Simulation summary

With r2SCAN, we obtain for ordered Zr<sub>0.5</sub>Ti<sub>0.5</sub>Mn [P4/mmm, #123] a Ti–Mn nearest-neighbor distance of 2.68 Å and a Zr–Mn nearest-neighbor distance of 2.93 Å. Calculations on SeY<sub>2</sub>Zn<sub>2</sub> [R-3m, #166] with r2SCAN yield a small-sphere absorption in water over the 400–700 nm range of 26 μm²/μm³ and a small-sphere absorption in water over the 700–1350 nm range of 8.2 μm²/μm³. Calculations on zirconium pentatelluride [Cm, #8] with r2SCAN+rVV10 yield a bulk modulus divided by modulus of rigidity of 1.57, a longitudinal sound velocity of 2.59 km s⁻¹, a shear wave velocity of 1.52 km s⁻¹, a Debye velocity of 1.68 km s⁻¹, a θ<sub>Debye</sub> of 157 K and a κ<sub>L</sub>,min of 0.31 W m-1 K-1. Calculations on FeVZr [Imma, #74] with r2SCAN yield a magnetization M of 0.15 μB/atom. Calculations on AsPd<sub>2</sub>Te [P-6m2, #187] with r2SCAN yield an occupation n_4d per Pd atom of 9.2, a Pd 4d-band center vs. E<sub>F</sub> (occupied states) of -3.36 eV, an occupation n_4s per As atom of 1.8, an As 4s-band center vs. E<sub>F</sub> (occupied states) of -11.05 eV, an occupation n_4p per As atom of 3.4 and an As 4p-band center vs. E<sub>F</sub> (occupied states) of -3.67 eV. With r2SCAN, we obtain for B<sub>4</sub>Ni<sub>4</sub>Zr [P4<sub>2</sub>/nmc, #137] a ρ × λ (worst axis) of 13.9 ×10⁻¹⁶ Ω m². Calculations on Au<sub>3</sub>Ga<sub>4</sub>RhSr<sub>2</sub> [P-4m2, #115] with r2SCAN yield an interband ε<sub>2</sub> at 0.5 eV of 62, an interband ε<sub>2</sub> at 0.75 eV of 52, an interband ε<sub>2</sub> at 1 eV of 48, an interband ε<sub>2</sub> at 1.25 eV of 31, an interband ε<sub>2</sub> at 1.5 eV of 24 and an interband ε<sub>2</sub> at 2 eV of 15. Calculations on BaDy<sub>2</sub>Te<sub>4</sub> [Pnma, #62] with r2SCAN+rVV10 yield an average Bader volume per Ba atom of 28.5 Å^3, an average Bader volume per Dy atom of 17.9 Å^3 and an average Bader volume per Te atom of 45.4 Å^3.